Computed values

Calculations on YMoB3 (#11) with r2SCAN meta-GGA yield a bulk modulus B of 204 GPa.